Computed values

| Compound | Symmetry | Case | Functional | Remark | top zone-centre optical mode [cm⁻¹] |
|---|---|---|---|---|---|
| YScIn2N4 | P4mm | +2% biaxial strain in the (001) plane | HSE | without LO-TO splitting | 660 |